Simulation summary

Crystal	Symmetry	Method	Result
BiP5	P21/m	r2SCAN+rVV10	ΔEf 0.0 eV per atom
TaNbW	Fmm2	DFT (r2SCAN)	ΔEf 0.0 eV per atom
BiGeTe₃	R-3	DFT (r2SCAN)	computed band-gap energy 0.8 eV
Ta₃Al₂C	P4₁32	DFT (r2SCAN)	computed band-gap energy 0.0 eV